Simulation summary

When monoclinic AgPt7Ge2 (silver platinum germanide) [Cm] is calculated with r2SCAN, the mean distance between the silver site and the 11 closest atoms is 2.822 Å.